Calculated properties

We ran r2SCAN on Mg2Rh2Zn (P4/mbm) and found that its bare conduction-electron plasma energy Ep is 2.96 eV, its minimum unscreened ħω_p over polarizations is 2.18 eV, its lowest plasmon excitation energy is 13.55 eV, its plasmonic figure of merit −ε′/ε″ at 633 nm is 0.11, its solar absorptance at zero transmittance is 43 % and its fraction of daylight transmitted by a 10-nm-thick film is 31 %.